Simulation summary

We ran r²SCAN on trigonal intermetallic Nb6Mo2Ga in P-3m1 and found that its wavelength of the reflectance dip is 470 nm and its dip reflectivity R_dip is 54 %.

We ran r²SCAN on orthorhombic intermetallic ScRuRhGa in Pmmm and found that its wavelength of the reflectance dip is 720 nm and its dip reflectivity R_dip is 40 %.

We ran r²SCAN on La2PdCu in Amm2 and found that its wavelength of the reflectance dip is 460 nm and its dip reflectivity R_dip is 38 %.

We ran r²SCAN on cubic yttrium hypocarbide in Fd-3m and found that its wavelength of the reflectance dip is 420 nm and its dip reflectivity R_dip is 27 %.

When SrLaAg2Ge2 in P-3m1 is calculated with r²SCAN, the wavelength of the reflectance dip is 660 nm and the dip reflectivity R_dip is 50 %.

When hexagonal Pd6BeSb2 (palladium beryllium antimonide) in P-62m is calculated with r²SCAN, the wavelength of the reflectance dip is 620 nm and the dip reflectivity R_dip is 50 %.

When RhAuAl2 in P4/mmm is calculated with r²SCAN, the wavelength of the reflectance dip is 610 nm and the dip reflectivity R_dip is 47 %.

When rhombohedral Ti2GeN in R-3m is calculated with r²SCAN, the wavelength of the reflectance dip is 400 nm and the dip reflectivity R_dip is 42 %.

When cubic intermetallic Mn2RhZn in F-43m is calculated with r²SCAN, the wavelength of the reflectance dip is 600 nm and the dip reflectivity R_dip is 51 %.

When tetragonal Pt7LaSb2P2 in I4/mmm is calculated with r²SCAN, the wavelength of the reflectance dip is 500 nm and the dip reflectivity R_dip is 50 %.

We ran r²SCAN on monoclinic MgZr5P6 (magnesium zirconium phosphide) in C2/m and found that its wavelength of the reflectance dip is 640 nm and its dip reflectivity R_dip is 35 %.

When orthorhombic intermetallic ScHfIr in Pnma is calculated with r²SCAN, the wavelength of the reflectance dip is 480 nm and the dip reflectivity R_dip is 41 %.

When Sc2NiRh in P4/mmm is calculated with r²SCAN, the wavelength of the reflectance dip is 500 nm and the dip reflectivity R_dip is 28 %.

When cubic intermetallic ZrNiPtAl in F-43m is calculated with r²SCAN, the wavelength of the reflectance dip is 730 nm and the dip reflectivity R_dip is 30 %.

We ran r²SCAN on monoclinic Y6PS5 in C2/m and found that its wavelength of the reflectance dip is 440 nm and its dip reflectivity R_dip is 5 %.

When cubic intermetallic HoCu4Au in F-43m is calculated with r²SCAN, the wavelength of the reflectance dip is 640 nm and the dip reflectivity R_dip is 39 %.

We ran r²SCAN on tetragonal intermetallic MgAgAu2 in I4/mmm and found that its wavelength of the reflectance dip is 570 nm and its dip reflectivity R_dip is 73 %.

We ran r²SCAN on rhombohedral intermetallic Hf2AgZn16 in R3m and found that its wavelength of the reflectance dip is 730 nm and its dip reflectivity R_dip is 54 %.

We ran r²SCAN on tetragonal intermetallic FeCo5 in P4/mmm and found that its wavelength of the reflectance dip is 400 nm and its dip reflectivity R_dip is 56 %.

When beta1-divanadium hydride is calculated with r²SCAN, the wavelength of the reflectance dip is 420 nm and the dip reflectivity R_dip is 54 %.

When hexagonal Mg2CoGe (magnesium cobalt germanide) in P6_3/mmc is calculated with r²SCAN, the wavelength of the reflectance dip is 480 nm and the dip reflectivity R_dip is 41 %.

When MgZr2C in P63/mmc is calculated with r²SCAN, the wavelength of the reflectance dip is 520 nm and the dip reflectivity R_dip is 34 %.

We ran r²SCAN on orthorhombic Ti3IrN (titanium iridium nitride) in Cmcm and found that its wavelength of the reflectance dip is 440 nm and its dip reflectivity R_dip is 46 %.

We ran r²SCAN on tetragonal MgFeCoP2 (magnesium iron cobalt phosphide) in I-4m2 and found that its wavelength of the reflectance dip is 460 nm and its dip reflectivity R_dip is 34 %.

We ran r²SCAN on tetragonal intermetallic YNiSn3 in I4mm and found that its wavelength of the reflectance dip is 480 nm and its dip reflectivity R_dip is 57 %.

When SrPdGa2 in R-3m is calculated with r²SCAN, the wavelength of the reflectance dip is 420 nm and the dip reflectivity R_dip is 28 %.

We ran r²SCAN on monoclinic intermetallic V8Mo3 in C2/m and found that its wavelength of the reflectance dip is 420 nm and its dip reflectivity R_dip is 54 %.

We ran r²SCAN on orthorhombic BaPtGe2 (barium platinum germanide) in Cmcm and found that its wavelength of the reflectance dip is 390 nm and its dip reflectivity R_dip is 38 %.

We ran r²SCAN on tetragonal intermetallic Cu2Zn in I4_1/amd and found that its wavelength of the reflectance dip is 450 nm and its dip reflectivity R_dip is 44 %.

We ran r²SCAN on Ba5Ga2Al3Sn in P-6m2 and found that its wavelength of the reflectance dip is 480 nm and its dip reflectivity R_dip is 45 %.

We ran r²SCAN on Ba2Sn3Ge in Pmm2 and found that its wavelength of the reflectance dip is 710 nm and its dip reflectivity R_dip is 40 %.

We ran r²SCAN on orthorhombic intermetallic CaIrZn4 in Pmma and found that its wavelength of the reflectance dip is 410 nm and its dip reflectivity R_dip is 41 %.